Computed values

At the r2SCAN level, AlAgCsF6 [Pnma, orthorhombic] shows a bulk over shear modulus of 3.50, a longitudinal sound speed of 3.71 km/s, a transverse sound speed of 1.69 km/s, a mean sound speed of 1.90 km/s, a Debye temperature of 228 K and a minimum lattice thermal conductivity of 0.64 W/(m K).
At the r2SCAN level, Sn4Au2Pt [C2/m, monoclinic] shows a mean Bader basin volume (Pt) of 23.1 Å³, a mean Bader basin volume (Au) of 24.5 Å³ and a mean Bader basin volume (Sn) of 22.3 Å³.
At the r2SCAN level, Ti2Pt9Ge [P4/mmm] shows an electrons per atom (filled shells, Ti 3d) of 2.7, a band centre from the Fermi level (filled shells, Ti 3d) of -3.52 eV, an electrons per atom (filled shells, Pt 5d) of 9.0, a band centre from the Fermi level (filled shells, Pt 5d) of -4.00 eV, an electrons per atom (filled shells, Ge 4s) of 1.6 and a band centre from the Fermi level (filled shells, Ge 4s) of -9.40 eV.
At the r2SCAN level, Bi(BF4)3 [P63/m] shows a field gradient Vzz (Bi) of -5.34 ×10²¹ V/m², a field gradient's asymmetry (Bi) of 0.00, a quadrupole coupling size (Bi) of 54.5 MHz, a highest NQR line (Bi) of 9.08 MHz, a field gradient Vzz (B) of -1.15 ×10²¹ V/m² and a field gradient's asymmetry (B) of 0.02.
At the r2SCAN level, Zn2Cu2IrNi2 [C2/m, monoclinic] shows a unscreened plasma energy of free electrons of 4.27 eV, a least unscreened plasma energy over polarisations of 3.43 eV, a lowest plasmon of 14.45 eV, a plasmonic quality −ε1/ε2 at 633 nm of 0.43, a sunlight absorbed by an opaque piece of 34 % and a daylight through a 10 nm film of 21 %.
According to r2SCAN, Mn3ScC2 [Amm2, orthorhombic] has a mean Bader basin volume (Sc) of 10.3 Å³, a mean Bader basin volume (Mn) of 12.4 Å³ and a mean Bader basin volume (C) of 11.4 Å³.
At the r2SCAN level, NiFe3La2 [R-3m, rhombohedral] shows an electrons per atom (filled shells, La 5d) of 2.7, a band centre from the Fermi level (filled shells, La 5d) of -2.16 eV, an electrons per atom (filled shells, La 4f) of 0.2, a band centre from the Fermi level (filled shells, La 4f) of -1.43 eV, an electrons per atom (filled shells, Ni 3d) of 8.8 and a band centre from the Fermi level (filled shells, Ni 3d) of -1.85 eV.
At the r2SCAN+SOC level, Rb3Ge2Cl7 [I4/mmm, tetragonal] shows a valence spin splitting of 0.00 meV, a valence spin splitting coefficient α of 0.00 eV Å, a conduction spin splitting of 0.00 meV and a conduction spin splitting coefficient α of 0.00 eV Å.